First-principles data

compound	case	functional	remark	electronic reaction energy [eV]	reaction free energy with each gas at 1 bar (200 °C) [eV]	reaction free energy with each gas at 1 bar (300 °C) [eV]	reaction free energy with each gas at 1 bar (400 °C) [eV]
reaction Ni(iPr-dad)2(g) + SiCl4(g) + 8 H2(g) → NiSi(s) + 4 CH3CHCH2(g) + 2 C2H4(g) + 4 HCl(g) + 4 NH3(g)	iPr-dad: 1,4-diisopropyl-1,4-diazabutadiene	RPBE//rev-vdW-DF2	this method missed its lab check, putting depositions too far uphill	-0.68	-4.54	-5.46	-6.36
reaction 3 HfI4(g) + 4 NH3(g) → Hf3N4(s) + 12 HI(g)	-	rev-vdW-DF2	this method missed its lab check, putting depositions too far uphill	6.26	2.20	1.67	1.13
reaction RuH2(PF3)4(g) + AlH(CH3)2(g) → RuAl(s) + 4 PF3(g) + 1/2 H2(g) + 2 CH4(g)	-	rev-vdW-DF2	this method missed its lab check, putting depositions too far uphill	-0.92	-3.91	-4.51	-5.09
balanced reaction W(CH$_{3}$)$_{6}$(g) + 3 CH$_{3}$CH(CH$_{3}$)OH(g) ⟶ W(s) + 6 CH$_{4}$(g) + 3 CH$_{3}$C(CH$_{3}$)O(g)	-	RPBE//rev-vdW-DF2	this method missed its lab check, putting depositions too far uphill	-6.04	-9.71	-10.40	-11.09
reaction Cu(P(CH3)3)(acac)(g) + [AlI3]2(g) + 2 H2(g) → CuAl(s) + Al(acac)I2(g) + P(CH3)3(g) + 4 HI(g)	acac: acetylacetonate	optB88-vdW//rev-vdW-DF2	this method missed its lab check, putting depositions too far uphill	2.02	0.54	0.27	0.01
reaction 12/13 ZrAl3(s) + AlH3(N(CH3)3)(g) → 9/13 Al4C3(s) + AlN(s) + 12/13 ZrC(s) + 6 H2(g)	-	rev-vdW-DF2	this method missed its lab check, putting depositions too far uphill	-2.70	-6.27	-6.79	-7.33
the reaction Cu(hfac)(vtms)(g) + 2 Al(CH3CH(CH2)CH3)3(g) → CuAl2(s) + vtms(g) + 3/5 CF2CCHCCF(g) + 11/10 CH3CH(CH3)CH3(g) + 49/10 CH3C(CH2)CH3(g) + 2 CO(g) + 21/5 HF(g)	hfac: hexafluoroacetylacetonate, vtms: vinyltrimethylsilane, SiC5H12	rev-vdW-DF2	this method missed its lab check, putting depositions too far uphill	5.43	-3.51	-5.22	-6.93
reaction 3 Pt(s) + Zn(C2H5)2(g) → Pt3Zn(s) + 3/2 C(s) + 5/2 CH4(g)	-	optB88-vdW//rev-vdW-DF2	this method missed its lab check, putting depositions too far uphill	-3.54	-4.30	-4.44	-4.58
reaction 19/16 Mo5Si3(s) + MoF5(g) → 37/16 Mo3Si(s) + 5/4 SiF4(g)	-	optB88-vdW//rev-vdW-DF2	this method missed its lab check, putting depositions too far uphill	-4.86	-4.71	-4.69	-4.66
reaction TiCpCl3(g) + 7/2 SiH3N(CH3)2(g) → TiSi2(s) + CpH(g) + 7/2 CH3NCH2(g) + 3/2 SiCl2(g) + 13/2 H2(g)	-	rev-vdW-DF2	this method missed its lab check, putting depositions too far uphill	7.68	1.91	0.89	-0.13
reaction Cu(P(CH3)3)Cp(g) + 7/20 H2O(g) → Cu(s) + 19/20 CpH(g) + P(CH3)3(g) + 1/10 CO2(g) + 3/20 CO(g)	-	optB88-vdW//rev-vdW-DF2	this method missed its lab check, putting depositions too far uphill	-0.10	-0.69	-0.80	-0.90
reaction Ni(dmap)2(g) + CH3CH(CH3)OH(g) → Ni(s) + CH3C(CH3)O(g) + 2 HCN(g) + 2 CO(g) + 6 CH4(g)	dmap: 1-dimethylamino-2-propoxide	r²SCAN+rVV10//rev-vdW-DF2	this method missed its lab check, putting depositions too far uphill	3.35	-4.50	-5.95	-7.38